Cu_Si in Ni2Si (Pnma, No. 62) was studied in r²SCAN (remark: not checked against measurements), where its solution energy (against bulk Cu and bulk Si) equals 1.40 eV.
Within r²SCAN, Ar at a vacancy trap on the Al sublattice of AlIr (Pm-3m, No. 221) (Ar next to 8 Ir and 6 Al, including the vacancy's formation, Ar taken from Ar gas, removed Al referred to the pure element) (remark: not checked against measurements; the real crystal is probably full of vacancies, unlike this ideal one) is found to have a solution energy (without zero-point energy) of 8.98 eV and a solution energy (with zero-point energy) of 9.03 eV.